- amorphous InGaZnO4 of low density (5.24 g/cm³), In atom (neighbours O at 2.08, 2.10, 2.12, 2.13 and 2.14 Å; nearest metal In at 3.23 Å; 4.66 Å from the defect) at an O vacancy (charge +1; the missing O was bonded to 2 In, 1 Ga and 1 Zn; nearest metals Ga at 1.8 Å, Zn at 2.3 Å, In at 2.4 Å, In at 3.1 Å and Ga at 3.7 Å): HSE06 on r2SCAN geometries (remark: a learned potential made the glass; this form is never the stable one in HSE06) s-like net spin within the atom's PAW radius 0.005 electrons, p-projected spin density integrated over the atomic PAW sphere 0.002 electrons, d contribution to the atomic spin moment inside the PAW sphere 0.001 electrons
- amorphous SiO2 of ordinary density, built by bond switching, reaction Si-O + HF → Si-F + H-O of one molecule with one Si-O bond, at one 1.64 Å bond picked for a low transition state, with the attacked Si bonded to 4 O, and the leaving O to 2 Si at an angle of 129° to the bond: rev-vdW-DF2 on r2SCAN+rVV10 geometries (remark: the same calculation in r2SCAN+rVV10 missed its lab check on reaction energies; the glass is a bond-switching model) energy change on reaction, starting from the free gas and the gas-free glass (negative when favoured) -0.20 eV
- cleavage reaction N2H4(a) → 2 NH2(a) on the NH-covered Ru(0001) facet (5.9 NH per square nanometre), 1.02 nm² surface supercell: optB88-vdW//rev-vdW-DF2 (remark: the same calculation in rev-vdW-DF2 missed its lab check on clean surfaces' barriers; the layer rearranges into a lower form than its reference) reverse activation barrier from the separately adsorbed products 2.01 eV
- hydroxylated monoclinic HfO2(-111), with 2.3 terminal OH and 2.3 bridging OH per nm², reaction O-H* + RuCp2 → O-Ru(C5H5)* + CpH (first ligand exchange), 1.31 nm² cell: r2SCAN+rVV10 (remark: the reference surface relaxed to a lower form) d(H–C) at the TS (bond formed) 1.13 Å, d(Ru–O) at the TS (bond formed) 2.94 Å, R(O-H) in the transition-state geometry, bond broken 1.84 Å, length of the shortest of 5 scissile Ru–C bonds in the TS geometry 2.19 Å, TS bond length r(Ru–C), longest of 5 bonds broken in the reaction 2.41 Å, lower bound on the TS imaginary frequency 138 1/cm